Q: What does LDA give for TiRuRh₂ (P4/mmm) (in the unit cell of TiRuNi₂)?
A: The electronic density of states near the Fermi level (within about 0.2 eV) is 0.937 states/eV per atom and the average vF is 4.469 10⁵ m/s.

Q: What does LDA give for Ta₄W (I4/m)?
A: The electronic density of states near the Fermi level (within about 0.2 eV) is 1.084 states/eV per atom.

Q: What does r²SCAN give for Pb₅Si₃ (Pm)?
A: The electronic density of states near the Fermi level (within about 0.2 eV) is 0.172 states/eV per atom.

Task: estimate the r²SCAN result for LiO8 (Cm) (+4.5% shear strain between [010] and [100]) (remark: doubtful: the cells may differ in a second way, such as a distortion that only some of them made, so their differences needn't come from the stated change).
Answer: electronic density of states near the Fermi level (within about 0.2 eV) 0.290 states/eV per atom, strain energy Es 1.706 meV/atom and shearing stress (τ) 1.291 GPa

Task: estimate the HSE06 result for CaIn₃ (Pm-3m).
Answer: electronic density of states near the Fermi level (within about 0.2 eV) 0.433 states/eV per atom, shear modulus (VRH average) 21.68 GPa, modulus of elasticity (Hill average) 54.87 GPa, second-order elastic constant C11 62.34 GPa, second-order elastic constant C12 27.26 GPa and second-order elastic constant C44 24.99 GPa

Q: What does r²SCAN give for Ta₄Nb₄MnFe (Cmmm) (+2.4% axial strain along [010] at fixed cross-section)?
A: The electronic density of states near the Fermi level (within about 0.2 eV) is 0.696 states/eV per atom and the σ (uniaxial, tension positive) is 6.726 GPa.

Q: What does r²SCAN give for TaCuAl₂ (P4/mmm) (in the unit cell of TaCuGa₂)?
A: The electronic density of states near the Fermi level (within about 0.2 eV) is 0.244 states/eV per atom and the average vF is 6.696 10⁵ m/s.

Task: estimate the OFR2 result for VW (Cmme).
Answer: electronic density of states near the Fermi level (within about 0.2 eV) 0.798 states/eV per atom and average vF 4.747 10⁵ m/s